Calculations on HgSiS (P3m1) with HSE06+BSE yield a median optical transition energy of 2.091 eV.
With DFT-r2SCAN, we obtain for LuAgO2 (P63/mmc) a ΔE_f of -2.50 eV/atom.